Simulation summary

Compound, Space group, System, Functional, Strain energy Es [meV per atom], Direction-averaged in-plane stress σip (positive for tension) [GPa]
Ge7Si, Cmm2, +2% biaxial strain in the (001) plane, Tersoff (force field), 9.641, 3.334